DFT results

Calculations on interstitial H in amorphous InGaZnO4 of low density (5.24 g/cm³) (mean over samples, Fermi level at the conduction band minimum, against ½H2) with HISS (remark: a learned potential made the glass; not checked against measurements) yield a formation energy E^f[X^q] of the lowest-energy site, q = +1 of -0.67 eV and an E_form at the most stable site (q = -1, hydride only for q = -1) of 0.01 eV.